| compound | symmetry | system | method | remark | result |
|---|---|---|---|---|---|
| Ag₂AuGaF₆ | C2/m | (0 1 0) surface plane, 8.5 Å thick layer | DFT-PBEsol | - | VBM depth below vacuum 6.5 eV |
| BaMnAl₃ | Pm-3m | neutral Ba-on-Al antisite (Ba_Al), 40-site supercell | rMS-RPBEl | doubtful | DOS within ~0.4 eV of EF 0.382 states/eV per atom |
| Ti₃Pt₂NiSi₃ | P3m1 | (11-20) surface plane, 8.1 Å thick layer | r²SCAN+rVV10 | - | electron affinity 4.1 eV |
| Ga₃Al₂N₄P | Cm | substitutional Hg on the Al site (Hg_Al) (site 1 of 2), 1/6 substitution | rev-vdW-DF2 | doubtful | cell spin magnetic moment 0.112 μ_B; largest local magnetic moment (spin contribution) 0.017 μ_B |